Simulation summary

crystal	space group	method	unscreened plasma frequency [eV]	vF,rms [×10⁵ m/s]	λ × ρ0 [×10⁻¹⁶ Ω m²]	ħω_p,min [eV]	highest plasma frequency ωp in any direction [eV]	electrical resistivity times electron mean free path (ρ·λ) for transport along the best axis [×10⁻¹⁶ Ω m²]
CeAlSi2	P-3m1	DFT (r2SCAN)	2.60	3.84	30.9	1.28	3.05	22.9